crystal; symmetry; method; energy of formation [eV/atom]
monoclinic NaAgAl₂S₂Te₂; C2, monoclinic; DFT-r2SCAN; -0.88
Cs3RbCu2As2; Pm; PET-OMAD-S (machine-learned potential); -0.30
hexagonal Mo₃Rh₂Co; P6̄m2, hexagonal; DFT (LDA); -0.03
trigonal Ga₄Al₂PSb₅; P3m1, trigonal; DFT-PBEsol; -0.13
Ir3Ga2Al; P4/mmm; DFT-HSE06; -0.77
Ta2Mo5; I4/mmm; DFT-PBEsol; -0.09
cubic Pd₆HfSn; Fm3̄m, cubic; TM; -0.71
monoclinic TaNb₃P₂N₂; Cm, monoclinic; DFT-r2SCAN; -0.94